Crystal	Space group	System	Theory	DOS near EF (about ±0.4 eV) [states/eV per atom]
Pd3Li	Pm-3m	Pb substituting for Li, 1 in 8	revPBE	0.854
NaIn2	P6/mmm	neutral B interstitial, 36-atom cell	r2SCAN	0.370